First-principles data

Task: estimate the HSE06 result for HfNiZn₂ [F4̄3m, #216].
Answer: ΔE_f -0.27 eV atom⁻¹

Q: What does r2SCAN give for Sr₂ScTaO₆ [P4/mmm, #123] (on the lattice of Ba2ScTaO6)?
A: The lowest zone-centre optic mode frequency (negative when imaginary) is -115.2 1/cm.

Q: What does SevenNet-l3i5 (machine-learned potential) give for Ta₈Pd [I4/mmm, #139] (at 3 GPa)?
A: The cell volume per atom is 17.8 A^3/atom.

Task: estimate the r2SCAN result for ScTaB₄ [Immm, #71].
Answer: cell volume per atom 9.4 A^3/atom

Q: What does HSE06 give for Ir₂MnAl [P4/mmm, #123]?
A: The density of states within about 0.2 eV of the Fermi energy is 0.240 states/eV per atom, the spin polarization near E_F is 49.11 % and the maximum local spin moment is 4.218 μ_B.

Task: estimate the PET-MAD-S 1.6 (machine-learned potential) result for InB4NSb4 [R3m].
Answer: single-crystal elastic constant C44 41.38 GPa, isotropic Poisson ratio (VRH) 0.241, polycrystalline longitudinal sound velocity 5.373 km s⁻¹, shear sound speed (polycrystalline) 3.137 km s⁻¹ and Θ_D (elastic) 396.9 K

Task: estimate the HSEsol result for Mg₂AuAg [Fm3̄m, #225].
Answer: density of states within about 0.2 eV of the Fermi energy 0.238 states/eV per atom and average band velocity magnitude at E_F 14.44 10⁵ m/s

Task: estimate the evGW0@r2SCAN result for Ag2HgGeS3Te [Cm] (-1.5% biaxial strain in the (001) plane).
Answer: calculated minimum direct band gap 0.837 eV

Q: What does r2SCAN give for K₂Li₂SeTe [P4mm, #99] (-2.4% uniaxial strain along [110])?
A: The calculated band-gap energy is 2.96 eV.

Q: What does PET-OMAD-S (machine-learned potential) give for SrTiN₂ [R3̄m, #166]?
A: The compression modulus is 165 GPa.

Q: What does BEEF-vdW give for AuGeTe4 [C2/m] (+2.4% biaxial strain in the (010) plane)?
A: The density of states within about 0.2 eV of the Fermi energy is 0.545 states/eV per atom and the mean in-plane stress σ_∥ (positive = tensile) is 0.830 GPa.

Q: What does HISS give for NbAu [P4/mmm, #123]?
A: The density of states within about 0.4 eV of the Fermi energy is 0.525 states/eV per atom.